LiBiTe2 (R-3m, #166), temperature: 300, bands: hse06, carriers: holes, doping: 19 by perturbation theory (r2SCAN) → electronic permittivity, as AMSET was given it 14.1